Calculated properties

Crystal, System, Method, Remark, Result
a-HfO₂ with 6.7 F/nm², "reaction F* + Hf(NEtMe)4 → NEtMe* + HfF(NEtMe)3 (Hf(NEtMe)4 = tetrakis(ethylmethylamido)hafnium), 1.19 nm² of surface per supercell", HSE06-D3(BJ)//r2SCAN+rVV10, r2SCAN+rVV10 missed its lab check on barriers; a higher saddle may lie on the way; crowded by its periodic images; one patch of a glass that a learned potential made; the slab has a lower form, surface reaction barrier starting from the adsorbed state 0.77 eV; transition-state energy relative to the separated reactants -2.18 eV
bare TiN(100), "reaction Mo(CO)6 → Mo(CO)5* + CO* at a full inhibitor layer of hexanethiol (bound by HexSH → C6H13S* + ½ H2; 5.6 per nm²), 1.78 nm² cell", r2SCAN+rVV10, "not checked against measurements; from a constrained structure, not a true saddle; its electronic state is in doubt", "transition-state energy relative to the separated reactants 8.16 eV; surface reaction barrier starting from the adsorbed state 8.47 eV; change in transition-state energy on inhibition, inhibited minus uninhibited, most favourable site on each surface 9.24 eV"
bare W(110), "reaction [C6H5FN]* + HfCl4 → Cl* + [C6H5FN]HfCl3* at a full inhibitor layer of FC6H4NH2 (bound by FC6H4NH2 → C6H5NF* + ½ H2; 2.7 per nm²), 1.48 nm² cell, gas at 10 Pa", transition-state theory on optB88-vdW//r2SCAN+rVV10, "not checked against measurements; an unconfirmed saddle; other bonds change too; the product can fall back, so it assumes a further step that takes 1 s; the true top may be higher; with estimated vibrations", "log10 of net reaction events per site per second at 150 °C, disregarding competing reactions 4.2; log10 of net reaction events per site per second at 250 °C, disregarding competing reactions 4.1"
clean Ru(0001), "reaction Co(CO)3(NO) → Co(CO)3(NO)* (between the inhibitors) at a full inhibitor layer of (dimethylamino)trimethylsilane (bound by SiMe3(NMe2) → SiC5H14N* + ½ H2; 1.9 per nm²), A = 1.57 nm², P = 10 Pa", transition-state theory on r2SCAN+rVV10, "not checked against measurements; from a constrained structure, not a true saddle; the inhibitors move aside, over an unknown barrier; the top may be a constrained point on the way into the layer; with estimated vibrations", log10 of the prefactor of the reaction from the adsorbed state in s⁻¹ at 250 °C 12.1; decadic logarithm of the rate coefficient in s⁻¹ for reaction out of the adsorbed state at 250 °C 5.2
amorphous SiO2 with 4.1 OH per nm², "reaction [C8H17O3P]H* + MoCl5 → [C8H17O3P]MoCl4* + HCl at a full inhibitor layer of octylphosphonic acid (bound by OctPO3H2 + OH* → PC8H18O3* + H2O; 4.1 per nm²), less one molecule per cell,, 1.45 nm² cell, gas at 10 Pa", transition-state theory on r2SCAN+rVV10, "not checked against measurements; a chelated product may be lower; from a constrained structure, not a true saddle; one patch of a glass that a learned potential made; the products lie above the transition state; the reference layer relaxed to a lower form; the slab has a lower form; with estimated vibrations", "log10 of net reaction events per site per second at 250 °C, disregarding competing reactions -5.9; log10 of net reaction events per site per second at 400 °C, disregarding competing reactions -4.5; log10 of net reaction events per site per second at 550 °C, disregarding competing reactions -3.7"
clean Cu(111), "(benzene)(1,3-cyclohexadiene)ruthenium adsorbed on a full inhibitor layer of aniline (bound by aniline → C6H6N* + ½ H2; 5.4 per nm²), less one molecule per cell,, A = 1.48 nm², P = 10 Pa", transition-state theory on optB88-vdW//r2SCAN+rVV10, not checked against measurements; with estimated vibrations, "log10 of the equilibrium fractional coverage of the molecular (non-dissociated) precursor state at 250 °C, ignoring its reactions -6.8"
Mo(110) with a (2×1) overlayer of 0.5 ML O in threefold hollow sites, "reaction Ru(EtCp)2 → C14H17Ru* + H* (by C-H scission, on the surface's metal atoms; Ru(EtCp)2 = bis(ethylcyclopentadienyl)ruthenium) at a full inhibitor layer of butanethiol (bound by BuSH → C4H9S* + ½ H2; 5.0 per nm²), A = 1.82 nm², P = 10 Pa", transition-state theory on rev-vdW-DF2//r2SCAN+rVV10, "not checked against measurements; a structure isn't fully relaxed; from a constrained structure, not a true saddle; with estimated vibrations", decadic logarithm of the rate coefficient in s⁻¹ for reaction out of the adsorbed state at 250 °C -25.6